Computed values

Al3P2As (space group P3m1), (11-20) surface, t_film = 9.8 Å by TPSS → IP 5.62 eV
MgZnO2 (space group P-4m2) by r²SCAN → bulk elastic modulus 137 GPa
In2AlP3 (space group P3m1), neutral V_Al defect, 24-atom supercell by GGA-PBE → total magnetization of the cell 1.081 μ_B, maximum local spin moment 0.164 μ_B
Au4Ag, (001) thin film, thickness ≈ 7 Å, indexed as {110} in the underlying cubic cell, Ni substituted for the outermost Au by GGA-PBE → electron work function 4.62 eV